DFT results

formula, case, theory, remark, result
the reaction MoO(OH)I2* → MoO2I2* + H* on Mo(111), -, RPBE//rev-vdW-DF2, -, activation barrier from the adsorbed reactant 1.23 eV
bond scission step AlI3* → AlI2* + I* on the Al/Co-terminated (110) facet of CoAl at an initial coverage of 6.6 Cl* per nm², lateral cell area: 0.91 nm², rev-vdW-DF2, "this method missed its lab check on clean surfaces' barriers; the layer rearranges into a higher form than its reference, and a lower one may exist; the saddle has no imaginary mode on a rigid slab", activation barrier from the adsorbed reactant 0.86 eV
surface reaction Si3H8(ad) → SiH3SiHSiH3(ad) + H(ad) on the Si termination of tetragonal WSi2(112) in the presence of preadsorbed Si (14.5 atoms per nm²), lateral cell area: 1.24 nm², RPBE//rev-vdW-DF2, "the surface itself rearranges; the layer rearranges into a lower form than its reference; an adsorbed state may be short-lived; the search may have missed a lower arrangement of the layer; the reactant is unbound in this method, so this means little", activation barrier from the adsorbed reactant 0.46 eV
the reaction Ru(C6H6)(chd)* → Ru(C6H6)* + chd* on Ru(10-15) precovered with 1.2 chd per nm², "1.69 nm² cell, chd: 1,3-cyclohexadiene", rev-vdW-DF2, "this method missed its lab check on clean surfaces' barriers; an adsorbate's ring lies on the surface, and has nearly left its metal; DFT didn't follow the whole path", activation barrier from the adsorbed reactant 0.11 eV
"dissociation of adsorbed Al(N(CH3)2)2(Cp) into Al(N(CH3)2)2 and Cp, both adsorbed, on Al-terminated NiAl(100)", -, rev-vdW-DF2, "this method missed its lab check; an adsorbate's ring lies on the surface, and has nearly left its metal", activation barrier from the adsorbed reactant 1.10 eV
"decomposition CHCHCCC* → CHCHC* + C2* on CuAl(001) in its η2 phase (Al/Cu-terminated, axes b < c < a)", -, optB88-vdW//rev-vdW-DF2, the same calculation in rev-vdW-DF2 missed its lab check; the surface itself rearranges, activation barrier from the adsorbed reactant 1.48 eV
the reaction Al(CH2CHCH2)I* → AlI* + CH2CHCH2* on Al-terminated Ni2Al3(10-11), -, rev-vdW-DF2, this method missed its lab check, activation barrier from the adsorbed reactant 0.77 eV
SiCl2(ads) → SiCl(ads) + Cl(ads) on Si-terminated Mo3Si(110) at an Cl precoverage of 4.4 nm⁻², lateral cell area: 1.35 nm², optB88-vdW//rev-vdW-DF2, the same calculation in rev-vdW-DF2 missed its lab check on clean surfaces' barriers, "activation barrier from the adsorbed reactant 0.49 eV; reverse activation barrier from the separately adsorbed products 0.53 eV; energy of the transition state less that on the clean surface, both relative to the gas -0.13 eV"